r²SCAN gives W3ReS4Se4 (P3m1) (remark: doubtful: it includes the strain energy of another functional's geometry) an energy of formation of -0.59 eV per atom.
GGA-PBEsol predicts that ordered BaHf₀.₅Zr₀.₅O₃ (P4/mmm) (at a pressure of 1.5 GPa) has a computed smallest direct gap of 3.461 eV.